DFT results

Calculations on the reaction Hf(NEtMe)4 → Hf(NEtMe)3* + NEtMe* (Hf(NEtMe)4 = tetrakis(ethylmethylamido)hafnium) on H-covered Ru(0001) (1 ML, fcc sites) (1.01 nm² supercell) with r2SCAN+rVV10 (remark: not checked against measurements) yield a reaction energy (from the separated reactants to the adsorbed products, with the surface annealed) of -0.75 eV.

Calculations on the reaction MoCl5 → MoCl5* (between the inhibitors) at a full inhibitor layer of butylphosphonic acid (bound by BuPO3H2 → PC4H10O3* + ½ H2; 5.4 per nm²), less one molecule per cell, on clean cobalt (0001) surface (1.47 nm² supercell) with optB88-vdW//r2SCAN+rVV10 (remark: not checked against measurements; the inhibitors move aside, over an unknown barrier) yield a reaction energy (from the separated reactants to the adsorbed products) of -1.12 eV.

Calculations on the reaction Si2Cl6 → Si2Cl5* + Cl* at a full inhibitor layer of aniline (bound by aniline → C6H6N* + ½ H2; 5.4 per nm²), less one molecule per cell, on clean copper (111) surface (1.48 nm² supercell) with optB88-vdW//r2SCAN+rVV10 (remark: not checked against measurements; the inhibitors move aside, over an unknown barrier) yield a reaction energy (from the separated reactants to the adsorbed products) of 1.04 eV.

With RPBE//r2SCAN+rVV10, we obtain for the reaction Mo(cht)(CO)3 → MoC10H8O3* (in which its C bonds to the surface's N; Mo(cht)(CO)3 = tricarbonyl(cycloheptatriene)molybdenum) on distorted bare cubic TaN(100) surface (1.54 nm² supercell) (remark: not checked against measurements; a structure isn't fully relaxed; its electronic state is in doubt; the ideal slab's distortion is peculiar to this cell) a reaction energy (from the separated reactants to the adsorbed products, with the surface annealed) of -0.85 eV.

Calculations on the reaction [C4H9S]* + MoCl5 → Cl* + [C4H9S]MoCl4 at a full inhibitor layer of butanethiol (bound by BuSH → C4H9S* + ½ H2; 6.1 per nm²) on clean tungsten (110) surface (1.48 nm² supercell) with r2SCAN+rVV10 (remark: not checked against measurements; other bonds change too) yield a reaction energy (from the separated reactants to the adsorbed products) of -0.21 eV.

Calculations on the reaction Ru(tmm)(CO)3 → Ru(tmm)(CO)2* + CO* (Ru(tmm)(CO)3 = tricarbonyl(trimethylenemethane)ruthenium) on clean β-Mo₂N-type tetragonal W₂N(001) (1.46 nm² supercell) with rev-vdW-DF2//r2SCAN+rVV10 (remark: not checked against measurements; its electronic state is in doubt; the slab has a lower form) yield a reaction energy (from the separated reactants to the adsorbed products) of -4.60 eV.

Calculations on the reaction C6H6N* + H2 → aniline + H* at a full inhibitor layer of aniline (bound by aniline + OH* → C6H6N* + H2O; 2.7 per nm²) on model native oxide of Mo: a-MoO₃, 4.1 OH nm⁻² (1.46 nm² supercell) with r2SCAN+rVV10 (remark: this method missed its lab check on layers' densities and losses; one patch of a glass that a learned potential made) yield a reaction energy (from the separated reactants to the adsorbed products) of 0.39 eV.

Calculations on the reaction MoO2Cl2 → MoO2Cl* + Cl* at a full inhibitor layer of butanethiol (bound by BuSH + OH* → C4H9S* + H2O; 3.8 per nm²) on surface-hydroxylated (-111)-oriented monoclinic HfO₂ carrying 2.3 terminally bound and 2.3 bridged OH per nm² (1.31 nm² supercell) with HSE06-D3(BJ)//r2SCAN+rVV10 (remark: not checked against measurements; in the adsorbed product the ligand only bridges to the surface) yield a reaction energy (from the separated reactants to the adsorbed products) of -1.45 eV.

Calculations on the reaction F* + Hf(OtBu)4 → OtBu* + HfF(OtBu)3 (Hf(OtBu)4 = tetrakis(tert-butoxo)hafnium) on amorphous Si₃N₄ bearing 4.3 fluorine atoms and 4.3 NH groups per square nanometer (1.16 nm² supercell) with ωB97M-V//r2SCAN+rVV10 (remark: not checked against measurements; its edge-sharing tetrahedra may be unusually reactive; one patch of a glass that a learned potential made; the slab has a lower form) yield a reaction energy (from the separated reactants to the adsorbed products) of -1.96 eV, a reaction energy (from the separated reactants to the separated products) of -0.37 eV and a desorption energy of the gaseous product of 1.59 eV.

Calculations on the reaction [C6H6N]* + GaCl3 → Cl* + [C6H6N]GaCl2 at a full inhibitor layer of aniline (bound by aniline + OH* → C6H6N* + H2O; 4.5 per nm²), less one molecule per cell, on amorphous Al2O3 with 7.2 OH per nm² (1.11 nm² cell) with optB88-vdW//r2SCAN+rVV10 (remark: not checked against measurements; one patch of a glass that a learned potential made; the slab has a lower form) yield a reaction energy (from the separated reactants to the separated products) of 0.44 eV.

Calculations on the reaction Ru(cymene)(chd) → Ru(chd)* + cymene* (Ru(cymene)(chd) = (1,3-cyclohexadiene)(p-cymene)ruthenium) at a full inhibitor layer of bis(dimethylamino)dimethylsilane (bound by SiMe2(NMe2)2 → SiC4H12N* + C2H6N*; 1.1 per nm²), less one molecule per cell, on bare TiN(100) (1.78 nm² cell) with optB88-vdW//r2SCAN+rVV10 (remark: not checked against measurements) yield a reaction energy (from the separated reactants to the adsorbed products) of -1.93 eV.

Calculations on the reaction Ru(dmpd)* + H2 → RuH(dmpd)* + H* (with that H on an atom that held the fragment) on amorphous WO3 with 4.1 OH per nm² (a model of tungsten's native oxide), carrying the product of O-H* + Ru(dmpd)2 → O-Ru(dmpd)* + Hdmpd (1.46 nm² cell) with rev-vdW-DF2//r2SCAN+rVV10 (remark: not checked against measurements; one patch of a glass that a learned potential made; the path was followed in a higher electronic state; the precursor's own reaction is doubtful) yield a reaction energy (from the separated reactants to the adsorbed products, with the surface annealed) of 0.56 eV.

Calculations on the reaction Hf(MeCp)2Me(OMe) → C14H19HfO* + H* (by C-H scission; Hf(MeCp)2Me(OMe) = methoxo(methyl)bis(methylcyclopentadienyl)hafnium) on clean platinum (111) surface (1.07 nm² supercell) with RPBE//r2SCAN+rVV10 (remark: not checked against measurements; its electronic state is in doubt) yield a reaction energy (from the separated reactants to the adsorbed products) of 0.49 eV.

With optB88-vdW//r2SCAN+rVV10, we obtain for the reaction Si-H* + Ge2H6 → Si-GeH2(GeH3)* + H2 on Si(110) slab with one H adsorbed on each Si atom of the top layer (1.25 nm² supercell) (remark: not checked against measurements) a reaction energy (from the separated reactants to the adsorbed products) of -0.47 eV, a reaction energy (from the separated reactants to the separated products) of -0.40 eV and a desorption energy of the gaseous product of 0.07 eV.

With optB88-vdW//r2SCAN+rVV10, we obtain for the reaction [C4H9S]* + HfCl4 → Cl* + [C4H9S]HfCl3 at a full inhibitor layer of butanethiol (bound by BuSH + OH* → C4H9S* + H2O; 5.5 per nm²), less one molecule per cell, on wurtzite ZnO(0001) surface hydroxylated with 5.6 OH/nm² at bridging sites (1.44 nm² supercell) (remark: not checked against measurements; other bonds change too; the polar slab has an unscreened field) a reaction energy (from the separated reactants to the separated products) of 1.52 eV.

With r2SCAN+rVV10, we obtain for the reaction GeCl4 → GeCl3* + Cl* on Si₀.₅Ge₀.₅(100)-2×1 surface with one hydrogen atom bonded to each end of every dimer (1.22 nm² supercell) (remark: not checked against measurements; one random arrangement of the alloy; other bonds change too) a reaction energy (from the separated reactants to the adsorbed products) of -0.65 eV.